Computed values

surface reaction CH₃OH(ads) → CH₂OH(ads) + H(ads) on Cp-covered Mo(321) (2.4 Cp nm⁻²), periodic surface cell of 1.67 square nanometres by harmonic transition-state theory on RPBE//rev-vdW-DF2 (remark: the layer has a lower arrangement that the search missed; any barrier to entering the layer is left out) => log10 of the reactive sticking probability at 300 °C, assuming no blocking by the layer -14.9
the reaction Ir(C2H4)2(Cp)* → Ir(cyclo[CCHCHCHCH])(C2H4)2* + H* on Ir(111) precovered with 1.9 (Cp) per nm², 1.61 nm² cell by harmonic transition-state theory on RPBE//rev-vdW-DF2 (remark: the layer has a lower arrangement that the search missed; the barrier may be too high, as the path starts above the reactants' lowest state; any barrier to entering the layer is left out; may be too fast, as any rise to the separated fragments isn't counted) => log10 of the reactive sticking probability at 300 °C, assuming no blocking by the layer -14.5
the reaction Rh(C2H4)2(acac)* → Rh(CH3C(O)CHC(CH2)O)(C2H4)2* + H* on Rh(111) precovered with 15.9 Zn per nm², 1.57 nm² cell, acac: acetylacetonate by harmonic transition-state theory on RPBE//rev-vdW-DF2 (remark: may be too fast, as any rise to the separated fragments isn't counted) => log₁₀ of the surface reaction probability per collision from the gas phase at 300 °C -30.6